First-principles data

compound, system, theory, remark, reaction energy of the ligand's uptake [eV]
fluorinated (1̄11)-oriented slab of monoclinic ZrO₂ with 18.0 × 10¹⁴ fluorine atoms per cm², "reaction Zr(C2H5)* + F* + C2H6(g) → Zr(C2H5)2* + HF(g) at a top Zr atom (originally bonded to 6 F; already out on the surface, 6.4 Å from its lattice site), 1.33 nm² cell of a rebuilt version of the surface", rev-vdW-DF2//r²SCAN+rVV10, "not checked against measurements; includes a rearrangement of the surface; the surface has many rebuilt forms, and lower ones may exist; the surface is metastable, as it has a lower form", 2.36
amorphous HfOF₂, "reaction Hf(NH3)* + NH3(g) → Hf(NH3)2* at a top Hf atom (originally bonded to 6 F), 1.39 nm² slab cell", ωB97M-V//r²SCAN+rVV10, not checked against measurements; a state may be metastable; one site of one small amorphous model, -1.45
SnF4(001), "reaction SnBr2* + F* + HBr(g) → SnBr3* + HF(g) at a top Sn atom (originally bonded to 6 F), 1.65 nm² cell", ωB97M-V//r²SCAN+rVV10, not checked against measurements; a state may be metastable, 0.40
(100)-oriented HfF₄ surface, "reaction Hf(N2H4)* + N2H4(g) → Hf(N2H4)2* at a top Hf atom (originally bonded to 6 F), 1.52 nm² slab cell", r²SCAN+rVV10, not checked against measurements, -1.46
(011̄2) GaF₃ with one additional GaF₃ unit, "reaction GaBr* + F* + SiBr4(g) → GaBr2* + SiFBr3(g) at the added Ga atom (originally bonded to 6 F), 2.01 nm² slab cell", r²SCAN+rVV10, not checked against measurements; a state may be metastable, -0.83
bare bixbyite Y2O3(111), "reaction YCl3* + N2H4(g) → YCl3(N2H4)* at a top Y atom (originally bonded to 5 O), 1.94 nm² cell", ωB97M-V//r²SCAN+rVV10, not checked against measurements; a state may be metastable, -0.66
bare β-Ga2O3(010), "reaction GaCl3* + TMEDA(g) → GaCl3(TMEDA)* (TMEDA = tetramethylethylenediamine) at a top Ga atom (originally bonded to 3 O), 1.37 nm² cell", ωB97M-V//r²SCAN+rVV10, "not checked against measurements; a state may be metastable; the surface is metastable, as it has a lower form", -1.73
β-ZrF4(-111), "reaction ZrI3* + F* + SiI4(g) → ZrI4* + SiFI3(g) at a top Zr atom (originally bonded to 6 F), 1.80 nm² cell", RPBE//r²SCAN+rVV10, not checked against measurements, 0.40
(111)-oriented CaF₂ surface, "reaction Ca* + F* + SiI4(g) → CaI* + SiFI3(g) at a top Ca atom (originally bonded to 7 F), 1.52 nm² slab cell", ωB97M-V//r²SCAN+rVV10, not checked against measurements, -0.80
"alpha-AlF₃ (011̄2), 6-fold coordinated site", "reaction Al(CF3COO)2* + F* + CF3COOH(g) → Al(CF3COO)3* + HF(g) at a top Al atom (originally bonded to 6 F), 1.92 nm² slab cell", ωB97M-V//r²SCAN+rVV10, not checked against measurements; a state may be metastable, 0.77
anatase TiO₂(101) without adsorbates, "reaction Ti* + CH3COOH(g) → Ti(CH3COO)* + H* (on O) at a top Ti atom (originally bonded to 5 O), 1.55 nm² slab cell", ωB97M-V//r²SCAN+rVV10, not checked against measurements, -1.42
fivefold site on the (100) surface of ScF₃, "reaction Sc* + DME(g) → Sc(DME)* (DME = 1,2-dimethoxyethane) at a top Sc atom (originally bonded to 5 F), 1.62 nm² slab cell", RPBE//r²SCAN+rVV10, not checked against measurements; includes a rearrangement of the surface, -0.35